| compound | system | method | remark | result |
|---|---|---|---|---|
| non-crystalline Ga-Zn oxide of metal composition Ga:Zn = 2:1 | O atom (bonded to 3 Ga; 2.94 Å from the defect) at an O vacancy holding one H (charge +1; as H on metal; the missing O was bonded to 3 Ga; nearest metals Ga at 1.6 Å, Ga at 2.2 Å, Ga at 2.7 Å, Zn at 3.2 Å and Ga at 3.5 Å) | LAK on r²SCAN geometries | such values missed their lab check; a learned potential made the glass | nuclear quadrupole coupling constant C_Q of ¹⁷O 5.13 MHz |
| a-InGaZnO (In:Ga:Zn = 1:4:1) | O atom (bonded to 3 Ga; 3.33 Å from the defect) at an O vacancy (charge 0; the missing O was bonded to 1 In, 1 Ga and 1 Zn; nearest metals In at 2.3 Å, Zn at 2.3 Å, Ga at 2.6 Å, Ga at 2.6 Å and Zn at 3.2 Å) | DFT (r2SCAN) | such values missed their lab check; a learned potential made the glass; it may ionize in a larger cell; includes a lasting rearrangement of the glass | nuclear quadrupole coupling constant C_Q of ¹⁷O 3.61 MHz; η (EFG) 0.73 |
| amorphous In-Ga oxide (In:Ga = 1:2) | O atom (bonded to 3 In and 1 Ga; 3.05 Å from the defect) at interstitial H (charge +1; as a hydroxyl; nearest metals In at 2.5 Å, In at 2.5 Å, In at 2.7 Å, Ga at 2.7 Å and Ga at 2.7 Å) | DFT (r2SCAN) | such values missed their lab check; a learned potential made the glass | nuclear quadrupole coupling constant C_Q of ¹⁷O -2.44 MHz; η (EFG) 0.67 |
| non-crystalline In-Zn oxide of metal composition In:Zn = 2:1 | O atom (bonded to 3 In and 1 Zn; 3.06 Å from the defect) at interstitial H (charge -1; as H on metal; nearest metals In at 1.8 Å, In at 1.8 Å, In at 3.2 Å, In at 3.5 Å and In at 3.6 Å) | LAK on r²SCAN geometries | such values missed their lab check; a learned potential made the glass; usually not the lowest form at this charge; includes a lasting rearrangement of the glass | nuclear quadrupole coupling constant C_Q of ¹⁷O 3.34 MHz |
| non-crystalline Ga-Zn oxide of metal composition Ga:Zn = 5:1 | O atom (bonded to 2 Ga and 1 Zn; 2.66 Å from the defect) at an O vacancy (charge +2; the missing O was bonded to 3 Ga; nearest metals Ga at 2.2 Å, Ga at 2.5 Å, Ga at 2.6 Å, Ga at 3.1 Å and Zn at 3.1 Å) | LAK on r²SCAN geometries | such values missed their lab check; a learned potential made the glass | nuclear quadrupole coupling constant C_Q of ¹⁷O 4.93 MHz |
| non-crystalline In-Ga oxide of metal composition In:Ga = 2:1 | O atom (bonded to 4 In; 3.61 Å from the defect) at interstitial H (charge +1; as a hydroxyl; nearest metals Ga at 2.4 Å, Ga at 2.4 Å, Ga at 2.4 Å, In at 2.8 Å and In at 2.9 Å) | HSE06 on r²SCAN geometries | such values missed their lab check; a learned potential made the glass; the sign means little, as η is near 1 | nuclear quadrupole coupling constant C_Q of ¹⁷O 2.14 MHz |
| a-InGaZnO (In:Ga:Zn = 2:3:1) | O atom (bonded to 2 In, 1 Ga and 1 Zn; 1.82 Å from the defect) at interstitial H (charge +1; as a hydroxyl; nearest metals Ga at 2.5 Å, Zn at 2.6 Å, Zn at 2.8 Å, In at 2.9 Å and In at 2.9 Å) | LAK on r²SCAN geometries | such values missed their lab check; a learned potential made the glass | nuclear quadrupole coupling constant C_Q of ¹⁷O -1.77 MHz |
| a-InGaZnO (In:Ga:Zn = 3:2:1) | O atom (bonded to 2 Ga and 1 Zn; 3.32 Å from the defect) at interstitial H (charge +1; as a hydroxyl; nearest metals Ga at 2.4 Å, Ga at 2.6 Å, Ga at 2.6 Å, In at 2.6 Å and In at 2.9 Å) | DFT (r2SCAN) | such values missed their lab check; a learned potential made the glass; the sign means little, as η is near 1 | nuclear quadrupole coupling constant C_Q of ¹⁷O 4.85 MHz; η (EFG) 0.97 |